Calculated properties

monoclinic hafnium oxide (space group P2<sub>1</sub>/c, no. 14), Te atom occupying an O lattice site, charge -1, spin 1/2, on the O site with 3 Hf at a mean 2.08 Å, about C1 symmetry, nucleus: Hf with 7 O at 2.05 to 2.24 Å, 3.45 Å from the atom with the most spin by HSE06 (remark: hardly checked against measurements for such a metal; the orbital term is left out, and may be large; the isotropic part lacks core polarization) -> isotropic hyperfine coupling constant of ¹⁷⁷Hf 8.68 MHz, ¹⁷⁷Hf dipolar HFC A<sub>dip</sub> (A∥ = A<sub>iso</sub> + 2A_dip) -0.30 MHz